DFT results

With r2SCAN+rVV10//rev-vdW-DF2, we obtain for SiHCl3 adsorbed on Si-terminated TaSi2(10-12) precovered with 7.9 CH3O per nm² (1.53 nm² cell) (remark: the same calculation in rev-vdW-DF2 missed its lab check on clean surfaces; the surface itself rearranges; the layer rearranges into a lower form than its reference; an adsorbed state may be short-lived; the layer has a lower arrangement that the search missed; the search may have missed a lower arrangement of the layer; may include a further rebuilding of the surface) an adsorption energy (negative if bound) of -0.50 eV.

With ωB97M-V//r2SCAN+rVV10, we obtain for InMe3 adsorbed on bare amorphous Al2O3 (coverage 0.90 per nm², intact) (remark: not checked against measurements; partly dissociated, with a bond stretched by over 18%; one small patch, and a learned potential made the glass; at best metastable, as a reacted form is lower in r2SCAN+rVV10) an adsorption energy (negative if bound) of -1.73 eV.

With r2SCAN+rVV10, we obtain for RuO4 on a Ge(100)-(2×1) slab whose dimers each hold one OH and one H, with all OH on the same side of the row (molecularly adsorbed at 0.78 per nm²) (remark: not checked against measurements; the gap nearly closes, so it's sensitive to the cell and method; at best metastable, as a reacted form is lower in r2SCAN+rVV10) an adsorption energy (negative if bound) of -0.81 eV.

Calculations on N2H4 on Ru(0001) with 2.0 TMM nm⁻² preadsorbed (1.02 nm² cell, tmm: trimethylenemethane) with r2SCAN+rVV10//rev-vdW-DF2 (remark: the same calculation in rev-vdW-DF2 missed its lab check on clean surfaces) yield an adsorption energy (negative if bound) of -1.48 eV and a change in adsorption energy from the clean surface (positive if weaker) of 0.44 eV.

Calculations on C2H4 adsorbed on hydroxylated β-Ga2O3(010), with 5.8 terminal OH and 5.8 bridging OH per nm² (coverage 0.73 per nm², intact) with r2SCAN+rVV10 (remark: not checked against measurements) yield an adsorption energy (negative if bound) of -0.42 eV.

With rev-vdW-DF2//r2SCAN+rVV10, we obtain for SiMe3(NMe2) adsorbed on 4H-SiC(000-1), with one H on each top C atom (molecularly adsorbed at 1.02 per nm²) (remark: not checked against measurements) an adsorption energy (negative if bound) of -0.50 eV.

With optB88-vdW//rev-vdW-DF2, we obtain for SiH4 adsorbed on Mo(110) precovered with 2.3 (Cp) per nm² (1.75 nm² cell) (remark: the same calculation in rev-vdW-DF2 missed its lab check on clean surfaces; an adsorbed state may be short-lived; it may split as it lands) an adsorption energy (negative if bound) of -2.32 eV.

Calculations on Mo(CO)6 on the bare In0.5Ga0.5As(110) surface (molecularly adsorbed at 0.69 per nm²) with HSE06-D3//r2SCAN+rVV10 (remark: the same calculation in r2SCAN+rVV10 missed its lab check; the alloy is an ordered stand-in) yield an adsorption energy (negative if bound) of -0.74 eV.

Calculations on 1,3-cyclohexadiene on the Ir(111) surface with 2.9 PF3/nm² preadsorbed (1.03 nm² cell, chd: 1,3-cyclohexadiene) with rev-vdW-DF2 (remark: this method missed its lab check on clean surfaces) yield an adsorption energy (negative if bound) of -2.32 eV and a change in adsorption energy from the clean surface (positive if weaker) of 0.21 eV.

With rev-vdW-DF2, we obtain for SiH2Cl2 adsorbed on Si-terminated MnP-structured RhSi(011) (b < a < c) precovered with 8.8 Cl nm⁻² (cell cross-section 1.58 nm^2) (remark: this method missed its lab check on clean surfaces) an adsorption energy (negative if bound) of -0.32 eV.

Calculations on N2O adsorbed at the bare (001) face of monoclinic HfO2 (molecularly adsorbed at 0.95 per nm²) with r2SCAN+rVV10 (remark: the surface is metastable, as it has a lower form) yield an adsorption energy (negative if bound) of -0.76 eV.

Calculations on CoCp2 adsorbed on bare InP(110) (molecularly adsorbed at 0.68 per nm²) with RPBE-D3//r2SCAN+rVV10 (remark: the same calculation in r2SCAN+rVV10 missed its lab check) yield an adsorption energy (negative if bound) of -0.88 eV.

With ωB97M-V//r2SCAN+rVV10, we obtain for PH3 adsorbed on β-Si3N4(10-10) with 4.5 NH2 and 4.5 NH per nm² (coverage 0.76 per nm², intact) (remark: not checked against measurements) an adsorption energy (negative if bound) of -0.34 eV.

With HSE06-D3//r2SCAN+rVV10, we obtain for TaCl5(ads) on freestanding ML-WS2 (molecularly adsorbed at 0.72 per nm²) (remark: not checked against measurements) an adsorption energy (negative if bound) of -0.81 eV.

With rev-vdW-DF2, we obtain for Al(C2H5)3 on Al3Ta(110) with Al termination and an F precoverage of 15.1 per nm² (cell cross-section 1.4 nm^2) (remark: this method missed its lab check on clean surfaces; the surface itself rearranges; the layer has a lower arrangement that the search missed; the search may have missed a lower arrangement of the layer; may include a further rebuilding of the surface) an adsorption energy (negative if bound) of -1.01 eV.

Calculations on CH3CH2CH2CH3 on Al/Cu-terminated η2-CuAl(001) (axis setting b < c < a) with rev-vdW-DF2 (remark: this method missed its lab check) yield an adsorption energy (negative if bound) of -0.39 eV and a formation energy (against CH4(g) and H2(g)) of 1.56 eV.